Simulation summary

## AlF adsorbed on the Al-terminated Al3Ti(110) surface
optB88-vdW//rev-vdW-DF2 results
remark: the same calculation in rev-vdW-DF2 missed its lab check
adsorption energy E_ads (negative = bound): -1.77 eV
formation energy w.r.t. Al(s) + HF(g) + H2(g): -1.92 eV

## SiH3(NMe2) adsorbed on Mo(110), with half a layer of O in threefold hollows (2×1), coverage 0.89 per nm², intact
vdW-DF2 results
remark: not checked against measurements; at best metastable, as a reacted form is lower in r2SCAN+rVV10
adsorption energy (negative if bound): -0.69 eV

## SiI3N(CH3)2* on Si-terminated TiSi2(021) (C49 phase, cell with a < c < b)
optB88-vdW//rev-vdW-DF2 results
remark: the same calculation in rev-vdW-DF2 missed its lab check; some starts fell apart, so it may be short-lived
adsorption energy E_ads (negative = bound): -0.97 eV
formation energy referenced to gas-phase CH4, NH3, SiH4, HI and H2: -1.73 eV

## InMe3 adsorbed on amorphous Si2N2O with 1.7 NH2, 3.4 OH and 3.4 NH per nm², coverage 0.85 per nm², intact
HSE06-D3//r2SCAN+rVV10 results
remark: not checked against measurements; one small patch, and a learned potential made the glass; the surface is metastable, as it has a lower form
adsorption energy (negative if bound): -1.07 eV

## otherwise bare TiN(100) slab with adsorbed ethanethiol, coverage 0.86 per nm², intact
RPA@PBEsol//r2SCAN+rVV10 results
remark: not checked against measurements
adsorption energy (negative if bound): -0.66 eV

## RuCp2 adsorbed on Si(100)-(2×1), with one H on each dimer atom, coverage 0.85 per nm², intact
RPA+rSE@PBEsol//r2SCAN+rVV10 results
remark: not checked against measurements
adsorption energy (negative if bound): -0.53 eV

## NF3 on θ-TaN(0001), clean Ta-terminated slab, coverage 1.12 per nm², intact
r2SCAN+rVV10 results
remark: this method missed its lab check; the surface is metastable, as it has a lower form; at best metastable, as a reacted form is lower in r2SCAN+rVV10
adsorption energy (negative if bound): -0.55 eV

## CF4 adsorbed on Co(0001)
optB88-vdW//rev-vdW-DF2 results
remark: the same calculation in rev-vdW-DF2 missed its lab check
adsorption energy E_ads (negative = bound): -0.21 eV
ΔE_form with HF, CH4 and H2 gases as the energy reference: 2.24 eV

## MoCl5 on a tetragonal MoSi2(110) surface terminated by both Mo and Si atoms
r2SCAN+rVV10//rev-vdW-DF2 results
remark: the same calculation in rev-vdW-DF2 missed its lab check
adsorption energy E_ads (negative = bound): -6.05 eV
formation energy w.r.t. Mo(s) + HCl(g) + H2(g): -6.82 eV

## octafluorocyclobutane adsorbed on β-Si3N4(0001) with 6.0 OH and 6.0 NH per nm², coverage 0.67 per nm², intact
ωB97M-V//r2SCAN+rVV10 results
remark: not checked against measurements; the surface is metastable, as it has a lower form
adsorption energy (negative if bound): -0.54 eV

## C2F4 on hydroxylated α-Al2O3(0001) with 15.3 bridging OH per nm², coverage 0.73 per nm², intact
HSE06-D3//r2SCAN+rVV10 results
remark: not checked against measurements
adsorption energy (negative if bound): -0.41 eV

## SiCl2 adsorbed on Si/Ti-terminated Ti5Si3(0001)
r2SCAN+rVV10//rev-vdW-DF2 results
remark: the same calculation in rev-vdW-DF2 missed its lab check; run without spin, with rev-vdW-DF2's change with spin added; the program warned about an electronic state; some starts fell apart, so it may be short-lived
adsorption energy E_ads (negative = bound): -3.90 eV
ΔE_form with HCl, SiH4 and H2 gases as the energy reference: -3.82 eV